Calculated properties

- BeZn<sub>3</sub>S<sub>4</sub> (P-43m): WC mean electron mass 0.22 electron masses
- Zr<sub>4</sub>CN (Cmmm), (010) in-plane biaxial strain of -2%: HSE06 lowest optical phonon at the zone centre (negative if imaginary) 67.59 cm⁻¹
- Heusler Ru2MnGa (Fm-3m): r²SCAN (remark: not the ground state) lowest optical phonon at the zone centre (negative if imaginary) 210.7 cm⁻¹
- TlSiO3 (P-31m): PBEsol lowest optical phonon at the zone centre (negative if imaginary) 22.29 cm⁻¹